Simulation summary

tetragonal Y2CuZnAs2O2 in P-4m2, #115, under biaxial strain of +0.8% in the (110) plane | HSE06 | lowest optical-branch frequency at the BZ center (negative for an imaginary mode) 50.95 cm-1